With HISS, we obtain for a (100) slab of Ba2MgS2I2 (I4/mmm) (12.4 Å film) a conduction band minimum below the vacuum level of 2.0 eV. Calculations on a (010) film of InAuZrTe3 (about 8 Å thick (on the ordered crystal's own axes)) with HSE06 (remark: doubtful) yield a conduction band minimum below the vacuum level of 3.9 eV. With revTPSS, we obtain for a (010) slab of HgSbTeI (Cm) (8.5 Å film) a conduction band minimum below the vacuum level of 4.0 eV. With vdW-DF-cx, we obtain for an ultrathin sheet of CaMgP2Se6 (R3) (3 layers) a conduction band minimum below the vacuum level of 3.8 eV. With r2SCAN+rVV10, we obtain for an ultrathin sheet of In2PbF4 (I4/mmm) (4 layers) a conduction band minimum below the vacuum level of 3.6 eV. Calculations on a (010) slab of ScInAl2N4 (C2/m) (7.6 Å film) with HSE06 yield a conduction band minimum below the vacuum level of 3.8 eV. With r²SCAN, we obtain for the (100) surface of Na2LiPSe4 (I-4) (3.6 Å film) a conduction band minimum below the vacuum level of 3.3 eV. With r2SCAN+D3(BJ), we obtain for a (001) slab of ScMoO4F (C2/m) (14.8 Å film) a conduction band minimum below the vacuum level of 5.1 eV. With HSEsol, we obtain for a (100) slab of BaCoO3 (Cmcm) (5.7 Å film) (remark: doubtful: this k-mesh is coarse for a metal) a conduction band minimum below the vacuum level of 2.7 eV. Calculations on the (11-20) surface of HgZn4S2Te3 (R3m) (4.1 Å film) with r2SCAN+rVV10 yield a conduction band minimum below the vacuum level of 3.2 eV. Calculations on the (11-20) surface of SrCu2Se2 (P-3m1) (6.2 Å film) with N12 yield a conduction band minimum below the vacuum level of 2.5 eV. Calculations on a (11-20) slab of Cs3RbNa2As2 (P3m1) (5.4 Å film) with MS-B86bl yield a conduction band minimum below the vacuum level of 1.5 eV.